Crystal; System; Method; Remark; A_iso(⁷⁵As) [MHz]; Axial component T of the As-75 hyperfine tensor (A∥ = a_iso + 2T) [MHz]
gallium(III) arsenide; B_Ga-V_Ga, charge -2, spin 1/2, about Cs symmetry, nucleus: As with 4 Ga at 2.45 to 2.48 Å, 3.97 Å from the atom with the most spin, mean of 2 alike; PBEsol on HSE06 geometries; "the isotropic part lacks core polarization; in a test radical the isotropic part was over 25% off the all-electron value"; 19.8; 16.3